r2SCAN with a full core hole gives an O atom (neighbours Ga at 1.83 Å (which has 4 O), In at 2.13 Å (5 O), In at 2.16 Å (5 O)) in amorphous phase of In-Ga-Zn-O with 2:1:1 cation stoichiometry (quenched structure 7, no defects, broadening of 1 eV, energy axis shifted so the ZnO peak matches experiment) (remark: not checked against measurements; a learned potential made the glass) a cross section at the 1st of 4 maxima in the O K-edge NEXAFS spectrum of 1.03 Mb, an absolute height of the 2nd of 4 peaks in the oxygen K-edge absorption spectrum of 1.02 Mb, an oxygen K-edge X-ray absorption cross section at peak 3 of 4 of 0.78 Mb and an O K-edge XAS peak cross-section (peak 4 of 4) of 0.44 Mb. PBEsol ΔSCF on r2SCAN+rVV10 geometries gives a surface Mg atom (bonded to 5 O, and to N of the adsorbate; 0.2 Å above the adsorbate-free surface's top heavy atom; one of 3 alike) beside intact adsorbed Sn(NMe2)4 on clean (100) surface of MgO (θ = 0.71 nm⁻²) (remark: its lab check passed, but had no case like this; its calibration, in a metal, may not carry over) a Mg 2p3/2 core ionization energy (relative to the vacuum level of the surface with no adsorbate, calibrated using one experimental peak) of 53.34 eV. r2SCAN-D4//ωB97X-D3(BJ) gives the gas-phase abstraction Ir(cod)Cp + CH3 → Ir(cyclo[CH2CH2CHCHCH2CHCHCH])Cp + CH4 (cod: 1,5-cyclooctadiene) (remark: the same calculation in ωB97M-V missed its lab check on transition metals' reaction enthalpies) a H(products) − H(reactants) at 298 K of -59.5 kJ mol⁻¹. r2SCAN+rVV10//rev-vdW-DF2 gives the reaction SiH2Cl2* → SiH2Cl* + Cl* on Ni-terminated δ-Ni2Si(100) (axes b < a < c) precovered with 5.7 CO per nm² (1.05 nm² cell) (remark: the same calculation in rev-vdW-DF2 missed its lab check on clean surfaces' barriers; the barrier may be too high, as the path starts above the reactants' lowest state; the saddle has no imaginary mode on a rigid slab; the layer rearranges into a higher form than its reference, and a lower one may exist; the barrier may be too low, as DFT didn't follow the whole path) an energy of the activated complex relative to the reactant in the gas phase of -0.49 eV and a difference in gas-referenced transition-state energy between the covered and clean surfaces (covered − clean) of 1.00 eV. binary-encounter-Bethe (BEB) theory on G0W0 levels//ωB97X-D3(BJ) predicts that gaseous AlH(NEtMe2) (name: (ethyldimethylamine)hydridoaluminium) (remark: not checked against measurements) has a total ionization cross section at an incident electron energy of 50 eV of 18.5 Å², a total ionization cross section at an incident electron energy of 70 eV of 18.9 Å², a total ionization cross section at an incident electron energy of 100 eV of 17.9 Å², a total ionization cross section at an incident electron energy of 200 eV of 13.6 Å², a total ionization cross section at an incident electron energy of 500 eV of 7.79 Å² and a total ionization cross section at an incident electron energy of 1000 eV of 4.67 Å². DFT (r2SCAN) predicts that an N dangling bond backed by three Ga, with the N replaced by S, near the SiO2/polar Al0.25Ga0.75N interfaces (in the Al0.25Ga0.75N, 1.1 Å away from interface 2 with SiO2, nitrogen face (000-1)) (remark: one site in one model; a metastable level in HSE06; the carrier is trapped on other atoms nearby; the same calculation in HSE06 missed its lab check) has a defect transition level (+1/0) above EV of Al0.25Ga0.75N of 0.14 eV. rev-vdW-DF2 predicts that a single Ag-for-Si substitution 5.4 Å under the terminating Sc plane of ScSi(010) (axes labelled so that c < a < b) (remark: this method missed its lab check on pure metals) has a substitutional energy of Ag at the Si site (μ_Ag and μ_Si from the pure solids) of 1.78 eV. HSE06-D3(BJ)//r2SCAN+rVV10 predicts that the etch step (*Si)(*SiH)2SiH + Br2(g) → (*Si)(*SiH)2SiBr + HBr(g) (Br2 replacing H) on Si(110):H (1 H per top Si) (1.25 nm² surface cell) (remark: not checked against measurements) has an E_ads = E(surface + reactant) − E(surface) − E(reactant) of -0.33 eV and an energy of the separated products relative to the separated reactants of -2.00 eV. HISS predicts that interstitial H near the interface of amorphous SiO2 on β-Ga2O3(-201) (5.9 Å into the amorphous SiO2 from interface 2, bonded to 1 O at charge +1, bonded to 1 Si at charge -1) (remark: one site in one model; includes a wider rearrangement of the stack; not converged with the cell's size; its depth differs with its charge; the same calculation in HSE06 missed its lab check) has an ε(+1/-1) above the β-Ga2O3 valence band maximum of 4.03 eV. hybrid DFT (HSE06) predicts that V_Al–Zn_Al in alpha-Al2O3 (charge -2, spin 1, about C1 symmetry, nucleus: O with 3 Al at 1.82 to 2.01 Å and 1 Zn at 2.15 Å, 4.92 Å from the atom with the most spin) has a ¹⁷O Fermi contact term of -16.0 MHz, an anisotropic ¹⁷O hyperfine coupling constant b (A∥ = a + 2b) of -10.2 MHz, a ¹⁷O quadrupole coupling constant of 2.53 MHz, a nuclear quadrupole coupling asymmetry η of 0.63, an atomic spin population (Voronoi partitioning) of 0.116 electrons and a s contribution to the site's PAW-sphere spin magnetisation of 0.005 electrons. hybrid DFT (HSE06) predicts that V_O defect in the interface region of GeO2 on Ge(110) (0.3 Å deep in amorphous GeO2 measured from interface 1, site bonded to 2 Ge atoms, Fermi level at the VBM of Ge, O2 molecules as reservoir) (remark: one site in one model; a charge may be bound only by the small cell; not checked against measurements) has a formation energy (q = -2) of 4.47 eV. r2SCAN ΔSCF predicts that Mg on Ga's site next to Si on As's site in zinc-blende GaAs (F-43m) (charge 0, atom: Ga with 1 Si at 2.38 Å and 3 As at 2.45 to 2.51 Å, 2.4 Å from the defect) (remark: such values missed their lab check, which had only other elements; one k-point can split like atoms by about 0.3 eV; less sure, as charge may have moved towards the hole) has a change in gallium 2p binding energy from its perfect-crystal value of -0.29 eV and a screening contribution to the Ga 2p binding-energy shift with respect to the pristine crystal of -0.13 eV. rev-vdW-DF2 gives SiCl3N(CH3)2(ads) on the mixed Ni–Si termination of NiSi(010) (unit cell edges b < a < c) a change in zero-point energy upon adsorption of 0.01 eV, a net adsorbate charge (Bader partitioning of the electron density) of -0.02 e, a ΔΦ upon adsorption (1 adsorbate per 1.16 nm²) of -0.45 eV and a highest-frequency harmonic mode of the adsorbate of 3021 cm-1. hybrid DFT (HSE06) gives near-interfacial V_O defect with one H atom added, a-Al2O3 on a-SiO2 (1.7 Å into the a-SiO2 from interface 1) (remark: one site in one model; not checked against measurements) a binding energy Eb referenced to an isolated H atom, positive for a bound state, with the defect charge unchanged at +1 of 4.17 eV, a binding energy Eb referenced to an isolated H atom, positive for a bound state, with the defect charge unchanged at 0 of 0.55 eV, a binding energy of H relative to a free H atom (positive if bound), Fermi level at midgap of amorphous Al2O3 of 3.78 eV and a hydrogen binding energy (positive when bound, relative to the free atom) for EF at the bottom of the conduction band of amorphous Al2O3 of 2.14 eV. r2SCAN+rVV10 predicts that a surface Ag atom (bonded to 9 Ag, and to N of the adsorbate; level with the adsorbate-free surface's top heavy atom; one of 2 alike) beside the adsorbed product of the step N2H4 → NHNH2* + H* (N2H4 dissociates at a bond to H) on Ag(111) (clean surface) (θ = 0.87 nm⁻²) (remark: the product may have lower forms) has a minimum bond distance r_min(Ag–Ag) of 2.81 angstrom, a max. Ag-Ag bond distance of 3.09 angstrom and an Ag–N bond length to the adsorbate of 2.33 angstrom. rev-vdW-DF2 gives I loss from SiClI3* to give SiClI2* and I* on the Si-terminated (210) facet of HfSi (axis convention b < c < a) (remark: this method missed its lab check; it probably has a faster way to split) an energy of the activated complex relative to the reactant in the gas phase of -3.03 eV. PBEsol with a finer k-mesh on r2SCAN+rVV10 geometries gives a wurtzite-phase AlN(0001) film with top and bottom TiC(110) electrodes shorted together (film with 8 cation planes, rocksalt TiC coherently strained to it, no domain walls) (remark: the same calculation in r2SCAN+rVV10 missed its lab check; an electrode reconstructed; an interface reacted; includes any change in the interface's bonding) a ΔΦB for electrons (P away from electrode − P toward electrode) of 0.39 eV. DFT (r2SCAN) predicts that an In atom (with a share of the trapped electrons; neighbours O at 2.15, 2.18, 2.24, 2.27 and 2.30 Å; nearest metal In at 2.86 Å; 3.89 Å from the defect) at interstitial H (charge -1; as a hydroxyl; nearest metals Zn at 2.4 Å, In at 2.6 Å, In at 2.7 Å, In at 3.0 Å and In at 3.3 Å) in amorphous phase of In-Ga-Zn-O with 4:1:1 cation stoichiometry (remark: not checked against measurements; a learned potential made the glass; metals trap two of the electrons, and in HSE06 such forms are almost never as stable as charge +1; includes a lasting rearrangement of the glass; without the cell's charged background, about 0.2 eV higher per unit of positive charge; with the core hole its sign may differ) has an In 1s BE shift (initial state only) vs. mean In BE of the defect-free film of 0.13 eV and an In 1s BE shift (initial state only, same atom, defective minus pristine) of 0.65 eV. transition-state theory on RPBE with r2SCAN+rVV10's prefactor gives a single Mo adatom on Ti-substituted Cu(111) (Ti in 1/4 of the top layer) (remark: not checked against measurements; the added element's arrangement is assumed; the prefactor is assumed, and may be tenfold off) a per-path rate constant for adatom exchange with a surface atom at 25 °C of 4.6 s⁻¹, a per-path rate constant for adatom exchange with a surface atom at 100 °C of 1200 s⁻¹, a per-path rate constant for adatom exchange with a surface atom at 250 °C of 730000 s⁻¹ and a per-path rate constant for adatom exchange with a surface atom at 400 °C of 2.5e+07 s⁻¹. hybrid DFT (HSE06) gives interstitial oxygen close to the interface of amorphous Al2O3 with the (001) face of In2O3 in the bixbyite structure (0.0 Å into the amorphous Al2O3 from interface 2, bonded to 1 Al + 1 In + 1 O at charge +2, bonded to 4 In at charge -2, Fermi level at the VBM of bixbyite In2O3, against O2 molecules) (remark: one site in one model; not converged with the cell's size; not checked against measurements) a formation energy (q = +2) of -1.41 eV. r2SCAN on HSE06 geometries gives Fe_Ga–Ca_Ga in wurtzite GaN (No. 186) (charge 0, spin 2, about Cs symmetry, nucleus: N with 1 Fe at 1.82 Å, 2 Ga at 1.96 Å and 1 Ca at 2.28 Å, 1.82 Å from the atom with the most spin) (remark: in a test radical the isotropic part was over 25% off the all-electron value) an a_iso(¹⁴N) of 4.58 MHz and a dipolar hyperfine coupling T of ¹⁴N (A∥ = A_iso + 2T) of -2.61 MHz. r2SCAN with a full core hole predicts that an O atom (neighbours Zn at 1.97 Å (which has 4 O), In at 2.05 Å (4 O), In at 2.17 Å (6 O), Zn at 2.44 Å (5 O); 2.22 Å from the defect) at an O vacancy (charge +2; the missing O was bonded to 2 In, 1 Ga and 1 Zn; nearest metals Zn at 2.0 Å, Ga at 2.5 Å, In at 2.6 Å, In at 2.7 Å and Ga at 2.8 Å) in amorphous phase of In-Ga-Zn-O with 2:1:2 cation stoichiometry (convolved with a 1 eV broadening function, energies calibrated on the observed peak of ZnO) (remark: such values missed their lab check; a learned potential made the glass) has an O K-edge absorption threshold (taken at a cross-section of 0.25 Mb) of 531.10 eV, an O K-edge XAS intensity-weighted average energy (IWAE, 528–548 eV) of 538.04 eV, an O K-edge XAS peak position (1st of 3 peaks) of 533.4 eV, an O K-edge photoabsorption peak location (no. 2 of 3) of 535.2 eV and an O K-edge absorption peak energy (3rd of 3 peaks) of 541.4 eV. a mean-field microkinetic model on RPBE//rev-vdW-DF2 (worse than guessing on published processes) predicts that thermal ALD of TiN on N/Ti-terminated TiN(100) from Ti(CH3)2Cp2, then N2H4 (doses: 10 Pa for 2 s then 100 Pa for 10 s, with 5 s purges) (remark: this model missed its lab check; the model lacks some of a nitride's states, so a lack of growth may be false; the model has no sink for the precursor's carbon, so any that stays limits growth; no growth of TiN; that may be false, as this functional puts deposition too far uphill) has a net N growth per cycle at 100 °C of 0.00 atoms/nm², a net Ti growth per cycle at 100 °C of 0.00 atoms/nm², a net N growth per cycle at 200 °C of 0.00 atoms/nm², a net Ti growth per cycle at 200 °C of 0.00 atoms/nm², a net N growth per cycle at 300 °C of 0.00 atoms/nm² and a net Ti growth per cycle at 300 °C of 0.00 atoms/nm². transition-state theory on r2SCAN+rVV10 gives the reaction Si-C + H2S → Si-SH + H-C of one molecule with one Si-C bond in amorphous SiOCN with 11 at.% H (Si40O40N18C10H14 model) (one typical site, d(Si–C) = 1.86 Å, ∠Si–C–X = 109°, 110° and 112° to this bond, attacked Si coordination 2 O + 1 N + 1 C, leaving C coordination 2 H + 2 Si) (remark: not checked against measurements; the glass is a bond-switching model; no tunnelling or back reaction) a log10 of the pre-exponential factor in s⁻¹ at 25 °C, including the zero-point contribution of 11.7, a log10 of the reaction rate constant k in s⁻¹ at 400 °C, starting from the molecular precursor state beside the bond of -12.4, a log10 per-bond rate (s⁻¹, equilibrated with 1 bar of gas, 400 °C) of -14.7, a log10 of the pre-exponential factor in s⁻¹ at 400 °C, including the zero-point contribution of 11.5, a log10 of the reaction rate constant k in s⁻¹ at 900 °C, starting from the molecular precursor state beside the bond of -2.3 and a log10 per-bond rate (s⁻¹, equilibrated with 1 bar of gas, 900 °C) of -6.1. HSE06 on r2SCAN+rVV10 geometries gives sphalerite-structure GaN:(Ca,Nb) with 8.33 at.% Ca and 4.17 at.% Nb relative to all cations (stress-free, Ga42Ca4Nb2N48 SQS supercell, one configuration) (remark: not checked against measurements) an energy relative to the wurtzite phase of 73.1 meV per formula unit. hybrid DFT (HSE06) predicts that Co_i in hexagonal La2O3 (No. 164) (remark: a lower state may be missing; this method missed its lab check on levels) has an emission FWHM at 300 K for electron capture in charge state +2 of 0.60 eV. DFT (r2SCAN) predicts that Re on Rh's site in RhAl (Pm-3m) (rich limits set by the pure elements or spontaneous vacancies, ignoring other compounds) (remark: not checked against measurements) has a solution energy of Re under Rh-rich conditions, relative to bulk Re of 1.55 eV and a solution energy of Re under Al-rich conditions, relative to bulk Re of -0.23 eV. DD-r2SCAN predicts that Re_Al in wurtzite AlN (No. 186) (total spin moment of 1 μB in the +1 charge state and 0 μB in the 0 charge state) (remark: such barriers missed their lab check, and real ones can be far lower) has an Eb,n (classical, CC diagram, q = +1 before capture) of 2.23 eV and a Marcus barrier for electron capture in charge state +1 of 1.53 eV. r2SCAN+rVV10 predicts that a single Co adatom on one pseudomorphic layer of Ru grown on Ir(111) (remark: the added element's arrangement is assumed) has a shortest interatomic distance to Ru at the equilibrium adsorption site (lowest in energy) of 2.40 angstrom, a zad − z_top(clean) at the lowest-energy site of 1.73 angstrom, a Bader charge at the preferred adsorption site of 0.22 e, an adatom local spin magnetic moment, magnitude, by Hirshfeld analysis at the energetically most favorable site of 2.26 μ_B and a ΔE(hcp − fcc) of -0.207 eV. rev-vdW-DF2 gives the reaction Mo(N(CH3)2)4* → Mo(CH3NCH2)(N(CH3)2)3* + H* on Si-terminated tetragonal MoSi2(112) precovered with 4.8 I per nm² (1.65 nm² cell) (remark: this method missed its lab check on clean surfaces' barriers; the layer rearranges into a higher form than its reference, and a lower one may exist; it binds differently on the clean surface) a difference in gas-referenced transition-state energy between the covered and clean surfaces (covered − clean) of 1.63 eV. DFT (r2SCAN) predicts that Pd (No. 225) (fully relaxed (111)[-1-12] shear deformation) (remark: not checked against measurements; a lower, probably false magnetic state was set aside; in r2SCAN an instability sets in before the peak) has an engineering shear strain γ at the ideal shear strength of 26.2 %. r2SCAN molecular dynamics predicts that the recoil ejection of MoH2 from the surface of initially bare Mo(110), then modified (added H: 28.6 per nm²) (kick along the outward normal to the group MoH2 as a whole, which has 6 Mo-Mo and 5 Mo-H bonds to the surface and whose Mo lies 1.59 Å below the highest atom, 0.84 nm² cell at 0 K) (remark: not checked against measurements) has an estimated outward translational kinetic energy of emitted MoH4 far from the surface, given a recoil of 6.639 eV of 0.43 eV, an estimated outward translational kinetic energy of emitted MoH4 far from the surface, given a recoil of 6.929 eV of 0.78 eV and an estimated outward translational kinetic energy of emitted MoH4 far from the surface, given a recoil of 10.4 eV of 4.28 eV.